Calculated properties

The reaction [C6H4N3]* + Ru(EtCp)2 → EtCp* + [C6H4N3]Ru(EtCp) (Ru(EtCp)2 = bis(ethylcyclopentadienyl)ruthenium) at a full inhibitor layer of benzotriazole (bound by benzotriazole + NH2* → C6H4N3* + NH3; 3.4 per nm²), less one molecule per cell, on a-Si$_{3}$N$_{4}$ with 4.3 NH$_{2}$/nm² and 4.3 NH/nm² (1.16 nm² cell) was studied in HSE06-D3(BJ)//r2SCAN+rVV10 (remark: not checked against measurements; from a constrained structure, not a true saddle; its edge-sharing tetrahedra may be unusually reactive; one patch of a glass that a learned potential made; the slab has a lower form), where its apparent activation energy relative to the separated reactants equals 4.55 eV and its transition-state energy relative to the adsorbed state equals 5.67 eV.
Within r2SCAN+rVV10, the reaction Mo(cht)(CO)3 → Mo(cht)(CO)2* + CO (Mo(cht)(CO)3 = tricarbonyl(cycloheptatriene)molybdenum) at a full inhibitor layer of trimethoxy(propyl)silane (bound by Si(nPr)(OMe)3 + H* → SiC5H13O2* + CH4O; 2.8 per nm²) on amorphous SiO2 with 4.1 OH per nm² (1.45 nm² cell) (remark: not checked against measurements; a structure isn't fully relaxed; from a constrained structure, not a true saddle; one patch of a glass that a learned potential made; the slab has a lower form) is found to have an apparent activation energy relative to the separated reactants of 4.11 eV, a transition-state energy relative to the adsorbed state of 4.71 eV and a change in transition-state energy on inhibition, inhibited minus uninhibited, most favourable site on each surface of 3.44 eV.
Within rev-vdW-DF2//r2SCAN+rVV10, the reaction [C11H19O2]* + HfCl4 → Cl* + [C11H19O2]HfCl3* at a full inhibitor layer of 2,2,6,6-tetramethyl-3,5-heptanedione (enol) (bound by Hthd → C11H19O2* + ½ H2; 1.3 per nm²) on clean W(110) surface (1.48 nm² cell) (remark: not checked against measurements; from a constrained structure, not a true saddle; the top may be a constrained point on the way into the layer) is found to have an apparent activation energy relative to the separated reactants of 0.38 eV.
The reaction Ru(chd)(CO)3 → Ru(chd)(CO)3* (between the inhibitors; Ru(chd)(CO)3 = tricarbonyl(1,3-cyclohexadiene)ruthenium) at a full inhibitor layer of bis(dimethylamino)dimethylsilane (bound by SiMe2(NMe2)2 → SiC6H17N2* + ½ H2; 1.9 per nm²) on bare Ru(0001) (1.57 nm² cell) was studied in optB88-vdW//r2SCAN+rVV10 (remark: not checked against measurements; the inhibitors move aside, over an unknown barrier; the top may be a constrained point on the way into the layer), where its apparent activation energy relative to the separated reactants equals 0.16 eV and its transition-state energy relative to the adsorbed state equals 0.88 eV.